BiSbTe₃ [P2/m], niobium on the bismuth site, an ordered alloy / r2SCAN+rVV10 / Bader charge of the Nb atom (defect charge +2): 1.42 e / Bader charge of the Nb atom (defect charge +1): 1.33 e / Bader charge of the Nb atom (defect charge 0): 1.22 e / Bader charge of the Nb atom (defect charge -1): 1.08 e